DFT results

NbZrO<sub>4</sub> in P-4m2, (110) in-plane biaxial strain of -0.5% by MACE-MPA-0 (machine-learned potential) -> energy relative to the unstrained cell 0.665 meV/atom, mean in-plane stress, positive in tension -1.923 GPa